Computed values

| Compound | System | Functional | Remark | Result |
|---|---|---|---|---|
| bare Cu(111) surface | tetrakis(dimethylamido)hafnium adsorbed on a full inhibitor layer of CF3COOH (bound by CF3COOH → C2O2F3* + ½ H2; 6.1 per nm²), cell footprint 1.48 nm² | r²SCAN+rVV10 | the adsorbed precursor is ionized, so this holds only at about one per cell | shortest distance from the molecule's H to an inhibitor's F 2.31 Å; precursor Hf height relative to the top of the undisturbed layer (highest heavy atom) 3.5 Å; net charge of the adsorbed molecule by Bader charge analysis 0.50 e |
| amorphous Si₃N₄, surface groups: 4.3 NH₂/nm² + 4.3 NH/nm² | tricarbonyl(trimethylenemethane)ruthenium adsorbed on a full inhibitor layer of hexafluoroacetylacetone (enol) (bound by Hhfac + NH2* → C5HO2F6* + NH3; 1.7 per nm²), cell footprint 1.16 nm² | r²SCAN+rVV10 | one patch of a glass that a learned potential made; the slab has a lower form | shortest distance from the molecule's H to an inhibitor's F 2.48 Å; precursor Ru height relative to the top of the undisturbed layer (highest heavy atom) 1.4 Å; net charge of the adsorbed molecule by Bader charge analysis 0.02 e |